Calculated properties

| Formula | Case | Method | Remark | Result |
|---|---|---|---|---|
| 4L-WS2 (AbA CaC AbA BcB) | bottom-up stacking notation, uppercase anions | r2SCAN+rVV10 | not checked against measurements | mean electrostatic potential at layer 2's atoms minus layer 1's (from the bottom) 60.3 mV; electron transfer upward from layer 1 to layer 2 -1.73 ×10¹² cm⁻²; mean electrostatic potential at layer 3's atoms minus layer 2's (from the bottom) -54.5 mV; electron transfer upward from layer 2 to layer 3 1.71 ×10¹² cm⁻²; mean electrostatic potential at layer 4's atoms minus layer 3's (from the bottom) -60.5 mV; electron transfer upward from layer 3 to layer 4 1.70 ×10¹² cm⁻² |
| 5-layer stack of BN in Ab Ba Ac Ba Ab stacking | bottom-up stacking notation, uppercase anions | rev-vdW-DF2 with spin-orbit coupling | not checked against measurements | mean electrostatic potential at layer 2's atoms minus layer 1's (from the bottom) 30.8 mV; mean electrostatic potential at layer 3's atoms minus layer 2's (from the bottom) 134.0 mV; mean electrostatic potential at layer 4's atoms minus layer 3's (from the bottom) -134.0 mV; mean electrostatic potential at layer 5's atoms minus layer 4's (from the bottom) -30.8 mV |
| a 5-layer stack of MoS2 in AbA CaC AcA CaC AbA stacking | sites lettered from the bottom, anions in capitals | DFT-LDA | not checked against measurements | mean electrostatic potential at layer 2's atoms minus layer 1's (from the bottom) 93.6 mV; mean electrostatic potential at layer 3's atoms minus layer 2's (from the bottom) -0.6 mV; mean electrostatic potential at layer 4's atoms minus layer 3's (from the bottom) 0.6 mV; mean electrostatic potential at layer 5's atoms minus layer 4's (from the bottom) -93.6 mV |
| a 5-layer stack of WSe2 in AbA BcB AbA BaB AbA stacking | sites lettered from the bottom, anions in capitals | r2SCAN+rVV10 | not checked against measurements | mean electrostatic potential at layer 2's atoms minus layer 1's (from the bottom) -38.7 mV; electron transfer upward from layer 1 to layer 2 1.35 ×10¹² cm⁻²; mean electrostatic potential at layer 3's atoms minus layer 2's (from the bottom) 46.8 mV; electron transfer upward from layer 2 to layer 3 -1.46 ×10¹² cm⁻²; mean electrostatic potential at layer 4's atoms minus layer 3's (from the bottom) 0.2 mV; electron transfer upward from layer 3 to layer 4 0.02 ×10¹² cm⁻² |